Simulation summary

ωB97X-D3(BJ) gives the gas-phase protolysis Ru(CH3)Cp(CO)2 + HCOOH → Ru(HCOO)Cp(CO)2 + CH4 a Ru-O bond length in the first product (bond formed by the reaction) of 2.06 Å, a MBO of the newly formed Ru–O bond in product 1 of 0.63, a Hirshfeld partial charge on the Ru atom of the first product of 0.38 e, a newly formed H–C bond distance in product 2 of 1.10 Å and a H–C Mayer bond order in the second product (new bond) of 1.00.
ωB97X-D3(BJ) predicts that the gas-phase reaction RuCl2(CO)3 + CH3OH → Ru(CH3O)Cl(CO)3 + HCl has a Ru-O bond length in the first product (bond formed by the reaction) of 1.91 Å, a MBO of the newly formed Ru–O bond in product 1 of 0.76, a Hirshfeld partial charge on the Ru atom of the first product of 0.41 e, a newly formed H–Cl bond distance in product 2 of 1.28 Å and a H–Cl Mayer bond order in the second product (new bond) of 0.99.
ωB97X-D3(BJ) gives the gas-phase reaction Ru(acac)2(CO)2 + C6H5OH → Ru(OC6H5)(acac)(CO)2 + Hacac (second reactant: a molecular model of a phenolic hydroxyl; surface modeled: an oxidised carbon mask, or a resist; Hacac: acetylacetone (enol), acac: acetylacetonate) (remark: the new group bends back onto the metal, which a surface may not allow) a Ru-O bond length in the first product (bond formed by the reaction) of 2.07 Å, a MBO of the newly formed Ru–O bond in product 1 of 0.61 and a Hirshfeld partial charge on the Ru atom of the first product of 0.44 e.